First-principles data

With r²SCAN+rVV10, we obtain for HfO2, polar orthorhombic phase (Pca21) ((111) film under +1% biaxial strain, lowest of the unconstrained polarization-reversal paths found, 32 f.u. reversed) (remark: not checked against measurements) a ferroelectric switching energy barrier of 60.7 meV per formula unit.

With HSE06 on r²SCAN+rVV10 geometries, we obtain for polar orthorhombic (Pca21) HfO2 with Ca on 3.12% of the cation sites and compensating vacancies on 1.56% of the O sites ((111) film at +2% biaxial strain, one quasi-random Hf31CaO63 cell, lowest unconstrained path found for polarization reversal in 32 formula units) (remark: not checked against measurements; the path passes a structure below both polar states) a ferroelectric switching energy barrier of 36.5 meV per formula unit.

With PBEsol, we obtain for polar orthorhombic (Pca21) Hf0.5Zr0.5O2 with Al on 6.25% of the cation sites and compensating vacancies on 1.56% of the O sites ((001) film at 0% biaxial strain, one quasi-random Hf15Zr15Al2O63 cell, uniform polarization reversal through the tetragonal structure) (remark: not checked against measurements; the tetragonal structure is distorted) a ferroelectric switching energy barrier of 45.3 meV per formula unit, an energy difference between the reversed and initial states at fixed dopant positions of 34.1 meV per formula unit and a half the switched polarization along c of 44.8 μC/cm².

With HSE06 on r²SCAN+rVV10 geometries, we obtain for Hf0.5Zr0.5O2 (polar orthorhombic Pca2₁) doped with Al on 6.25% of the cation sublattice and charge-balanced by vacancies on 1.56% of O sites (fully relaxed, one Hf15Zr15Al2O63 SQS, lowest unconstrained polarization switching pathway found for 32 f.u.) (remark: not checked against measurements) a ferroelectric switching energy barrier of 27.5 meV per formula unit.